First-principles data

Calculations on the recoil ejection of HfF2 from the surface of initially bare monoclinic HfO2(-111), then modified (O replaced by 2 F: 0.8 per nm²) (kick along the outward normal to the group HfF2 as a whole with ligands that it shared with its neighbours, which has 5 Hf-O and 3 F-Hf bonds to the surface and whose Hf lies 1.23 Å below the highest atom, 1.31 nm² cell at 0 K) with PBEsol on r2SCAN geometries (remark: not checked against measurements) yield an energy to remove a neutral HfF2 fragment to infinity without any relaxation of 21.08 eV.